Calculated properties

At the DD-r²SCANH level, MgCN₂ (R3̄m) shows a computed VBM–CBM gap of 6.64 eV. According to r²SCAN+rVV10, potassium scandium telluride (KScTe₂) (P6₃/mmc) has a computed VBM–CBM gap of 1.10 eV. According to r2SCAN, thorium nickel bismuth antimonide (Th₆Ni₅Bi₅Sb₃) (P1) has a computed VBM–CBM gap of 0.56 eV. According to r²SCAN+rVV10, W₃Te₂Se₄ (Cmcm) has a computed VBM–CBM gap of 0.86 eV.